formula & space group & functional & CIE 1976 lightness & a* & colour coordinate b* & C*$_{ab}$ \\
\hline
tetragonal tantalum nitride Ta$_{4}$N$_{5}$ & I4/m & r²SCAN & 85 & -3 & 8 & 8 \\
cubic PtNiMo₃N & #198 & r²SCAN & 84 & -1 & 1 & 1 \\
tetragonal TiMnCo$_{2}$Rh$_{2}$Al$_{2}$ & P$\bar{4}$m2 & r²SCAN & 78 & -1 & -2 & 2 \\
La2AlSe & Cmcm & r2SCAN+rVV10 & 70 & 0.00 & 4 & 4 \\
Yb & Im-3m & r²SCAN & 83 & -2 & -2 & 3 \\
ZrCuZn2 & Cmcm & r²SCAN & 80 & -2 & 1 & 2 \\
MgZr2Ga9 & P4/mmm & r²SCAN & 86 & 1 & -1 & 2 \\
monoclinic intermetallic Pd$_{2}$Cu$_{3}$ & C2/m & r²SCAN & 82 & 1 & 6 & 6 \\
hexagonal intermetallic BaPt$_{3}$AuGa & P$\bar{6}$m2 & r²SCAN & 80 & 0.00 & 5 & 5 \\
tetragonal scandium cobalt nickel boride ScCoNiB$_{2}$ & I$\bar{4}$m2 & r²SCAN & 79 & 3 & 4 & 5 \\
tetragonal intermetallic TiCrAl$_{6}$ & P4/mmm & r²SCAN & 81 & -2 & 4 & 4 \\
Ta4GaGeC2 & P-6m2 & r²SCAN & 75 & 2 & 4 & 4 \\
Cu2TiSb & P4/mmm & r²SCAN & 73 & 4 & -2 & 4 \\
tetragonal ordered Ti$_{2}$In$_{0.5}$Ga$_{2.5}$ & P4/m & r²SCAN & 76 & 0.00 & 0.00 & 0.00 \\
orthorhombic intermetallic Pt$_{5}$Ga$_{3}$ & Cmmm & r²SCAN & 77 & 0.00 & -5 & 5 \\
tetragonal intermetallic Ca$_{2}$AgSn$_{5}$ & I$\bar{4}$2m & r²SCAN & 88 & -1 & 1 & 1 \\
monoclinic intermetallic Nb$_{4}$WRh & P2/m & r²SCAN & 84 & 1 & 6 & 6 \\
hexagonal sodium europium platinum phosphide NaEuPt$_{2}$P$_{2}$ & P6$_{3}$/mmc & r²SCAN & 77 & -4 & 4 & 5 \\
YMo2Al4 & I4/mmm & r²SCAN & 75 & 4 & 2 & 5 \\
tetragonal intermetallic Fe$_{5}$ZnGa$_{2}$ & I4/mmm & r²SCAN & 80 & 0.00 & 4 & 4 \\
rhombohedral intermetallic Fe$_{6}$Co & R$\bar{3}$ & r²SCAN & 78 & 0.00 & 3 & 3 \\
cubic intermetallic ScMgIr$_{4}$ & F$\bar{4}$3m & r²SCAN & 88 & -6 & 2 & 6 \\
tetragonal intermetallic TaPd$_{6}$Sn & P4/mmm & r²SCAN & 83 & -5 & 2 & 5 \\
tetragonal calcium nickel zinc silicide Ca$_{2}$Ni$_{3}$ZnSi$_{4}$ & P$\bar{4}$m2 & r²SCAN & 76 & 1 & 9 & 9 \\